First-principles data

6-atom Sb nanocluster on the CH3-capped Si(111) surface, one CH3 per top Si atom, unreacted adsorbed state; rev-vdW-DF2 (remark: the same calculation in r2SCAN+rVV10 missed its lab check); energy of the heaped or upright form less the flat-lying form: -1.94 eV
gas-phase ion-pair formation e⁻ + GeMe2(NH2)2 → GeMe(NH2)2⁺ + CH3⁻ + e⁻; PBE0-D3(BJ)//ωB97X-D3(BJ) (remark: not checked against measurements); thermochemical threshold energy at 0 K: 9.18 eV
Rh_3 on single-layer MoTe2, putative global minimum, unreacted with the surface; PBEsol (remark: the same calculation in r2SCAN+rVV10 missed its lab check; an atom lies within the surface; rests on an intact structure that is metastable against reacting with the surface); energy to detach one atom as an isolated adatom: -0.30 eV
gaseous ZnEt(nBu), name: butyl(ethyl)zinc; r2SCAN-D4//ωB97X-D3(BJ) (remark: not checked against measurements); adiabatic ionization energy: 7.68 eV
reaction MoCp2(NH)* + H* → MoCp(NH)* + CpH* on Mo/N-terminated β-Mo2N(001); r2SCAN+rVV10//rev-vdW-DF2 (remark: the same calculation in rev-vdW-DF2 missed its lab check; the program warned about an electronic state; a lower path, on which other bonds change too, may exist); activation barrier from the separately adsorbed reactants: 1.52 eV
otherwise clean mixed-dimer InP(001)-(2×4) surface, reaction CH3* + H* → CH4(g) (recombinative desorption) at the two atoms of one dimer (In-CH3 and P-H), slab model with a 2.77 nm² lateral cell; r2SCAN+rVV10 (remark: not checked against measurements); reaction energy (to the separated products): -0.11 eV; reaction energy (to the adsorbed products, before desorption): -0.23 eV; desorption energy of the gaseous product: 0.12 eV
an isolated pair of neutral Cu and Sb atoms, lowest electronic state found, relative to the separate atoms; scalar-relativistic PBE0 (remark: not checked against measurements); interaction energy (0.7 Å apart): 681.6 eV; interaction energy (0.8 Å apart): 418.3 eV; interaction energy (0.9 Å apart): 262.1 eV; interaction energy (1 Å apart): 162.2 eV; interaction energy (1.1 Å apart): 100.2 eV; interaction energy (1.2 Å apart): 62.55 eV
isolated system of one neutral rubidium atom and one neutral palladium atom, most stable electronic state found, E = 0 for the dissociated atoms; scalar-relativistic Hartree-Fock (remark: not checked against measurements); interaction energy (2.2 Å apart): 1.141 eV; interaction energy (2.4 Å apart): 0.471 eV
α-cristobalite SiO2(101) with 4.9 Si-H per nm², etch step (*O)3SiH + HF(g) → (*O)3SiF + H2(g) (HF replacing H), simulation box with 1.63 nm² in-plane area; HSE06-D3(BJ)//r2SCAN+rVV10 (remark: r2SCAN+rVV10 missed its lab check on barriers); activation barrier (from the adsorbed state): 1.59 eV; transition-state energy (relative to the separated reactants): 1.32 eV; reverse barrier (from the adsorbed products): 2.73 eV
polar dissociation of an isolated CO(OH)2 molecule to C(OH)2⁺ and O⁻ by electron impact, parent molecule: carbonic acid; B2GP-PLYP-D3(BJ)//ωB97X-D3(BJ) (remark: not checked against measurements); thermochemical threshold energy at 0 K: 14.22 eV
an isolated pair of neutral Ru and Ir atoms, lowest electronic state found; scalar-relativistic r2SCAN; energy of the next electron configuration found above the lowest (0.4 Å apart): 0.45 eV; energy of the next electron configuration found above the lowest (0.45 Å apart): 0.47 eV; energy of the next electron configuration found above the lowest (0.5 Å apart): 0.64 eV; energy of the next electron configuration found above the lowest (0.6 Å apart): 0.31 eV; energy of the next electron configuration found above the lowest (0.7 Å apart): 0.24 eV; energy of the next electron configuration found above the lowest (0.8 Å apart): 0.16 eV
fluorinated α-Al2O3(0001) with a bridging F coverage of 15.3 per nm², in which 0.7 O per nm² have been replaced by 2 F each, reaction O(surface) + F2(g) → 2 F(surface) + 1/2 O2(g), periodic surface cell, 1.37 nm² in area; RPBE//r2SCAN+rVV10 (remark: not checked against measurements; a rebuilt layer, which a real surface needn't reach); mean reaction energy (from zero up to this coverage): -3.28 eV
Cu/h-BN free-standing monolayer with a pentagon-heptagon grain boundary, tilt angle 21.8°, homoelemental B-B bonds (one Cu atom); rev-vdW-DF2 on r2SCAN+rVV10 geometries (remark: not checked against measurements); barrier to pass through the sheet from where it lands (from above): 3.36 eV; barrier to pass through the sheet from where it lands (from below): 2.91 eV
gas-phase ligand-exchange reaction SiHCl3 + AlCl3 → SiCl4 + AlHCl2; r2SCAN-D4//ωB97X-D3(BJ) (remark: not checked against measurements); reaction enthalpy at 298 K: 60.2 kJ/mol
β-Si3N4(0001) with 6.0 OH and 6.0 NH per nm², carrying the product of Ru(dmbd)(CO)3 → Ru(dmbd)(CO)2* + CO, reaction Ru(dmbd)(CO)2* + H2 → RuH(CO)2(dmbd·H)*, lateral cell area 1.50 nm², under 10 Pa of gas; transition-state theory on HSE06-D3(BJ)//r2SCAN+rVV10 (remark: not checked against measurements; a lower path may exist; the product can fall back, so it assumes a further step that takes 1 s; the saddle may be that of another motion; the slab has a lower form); log10 of the net rate per site in s⁻¹, ignoring competing reactions (150 °C): -4.6; log10 of the net rate per site in s⁻¹, ignoring competing reactions (250 °C): -5.6; log10 of the net rate per site in s⁻¹, ignoring competing reactions (350 °C): -6.4; log10 of the net rate per site in s⁻¹, ignoring competing reactions (450 °C): -7.0
gas-phase ion-pair formation e⁻ + MgCl(OMe) → Mg(OMe)⁺ + Cl⁻ + e⁻; CCSD(T)//ωB97X-D3(BJ) (remark: not checked against measurements); thermochemical threshold energy at 0 K: 8.59 eV